DFT results

MoCrSb4 (P2, monoclinic), biaxially strained by -2% in the (010) plane
functional: DFT (PBE)
net magnetic moment μ: 0.00 μB per atom